First-principles data

Crystal & Space group & System & Method & ¹³C Fermi contact term a [MHz] & b(¹³C) (where A∥ = a + 2b) [MHz] & ∫(ρ↑ − ρ↓) dV over the atom's Voronoi cell [electrons] \\
\hline
diamond (C) & - & Zn on a lattice site, charge 0, spin 1, about C2v symmetry, nucleus: C with 4 C at 1.49 to 1.56 Å, 1.49 Å from the atom with the most spin, mean of 4 alike & PBEsol on HSE06 geometries & -5.01 & 1.16 & 0.013 \\
4H-SiC & No. 186 & Mg–O defect pair (Mg_Si–Oᵢ), 4H polytype, charge -1, spin 1/2, on the quasi-cubic site of Si, about Cs symmetry, nucleus: C with 1 O at 1.35 Å, 2 Si at 1.81 Å and 1 Mg at 2.34 Å, with the most spin & PBEsol on HSE06 geometries & 52.6 & 56.4 & 0.562 \\